Computed values

r²SCAN+rVV10 run on ordered Ga0.5Al0.5Sb [P-4m2], Co substitutional on Al, ordered alloy finished: QTAIM charge of the Co atom with the defect in the 0 charge state = 0.22 e, QTAIM charge of the Co atom with the defect in the -1 charge state = 0.26 e